First-principles data

r2SCAN+rVV10 gives the added Ni atom (originally bonded to 4 Cl) carrying 1 NMe3 on (10-14) surface of NiCl2 with one extra NiCl2 unit (periodic surface cell, 1.44 nm² in area) a Bader charge on Ni of 1.09 e, a Σq_Bader over the ligands of 0.20 e, a Δz(Ni), outward positive of 0.69 Å, a shortest surface bond of the Ni atom of 2.21 Å and a remaining back-bond count of the Ni atom to the surface of 3.
DFT (r2SCAN) predicts that an interstitial nickel atom (Ni(i)) in Al3GaP4 [P-43m] (ordered phase of the alloy) has a nickel Bader net charge at a total defect charge of +2 of 0.36 e, a nickel Bader net charge at a total defect charge of +1 of 0.20 e and a nickel Bader net charge at a total defect charge of 0 of -0.05 e.